GGA-PBEsol run on ordered ZnS0.5Se0.5 (P-4m2, No. 115) (remark: doubtful: it includes the strain energy of another functional's geometry) finished: energy relative to the R3m ordering = -2.732 meV per atom